Computed values

According to rev-vdW-DF2, the band of the antisymmetric Si-O stretch of O bonded to Mg and two Si (one mode per cell) at the reacting site after the step Mg-O-H* + HfCl4 → Mg-O-HfCl3* + HCl (earlier: MgCp2 binds at O-H and loses Cp as CpH, then H2O replaces the grafted group's Cp with OH, releasing CpH) on α-cristobalite SiO₂(101) surface with 4.9 single silanol groups per nm² (supercell cross-section 1.6 nm²) (remark: not checked against measurements; the product may have lower forms) has an IR intensity per cell from the dynamic dipole normal to the surface of 31 km/mol.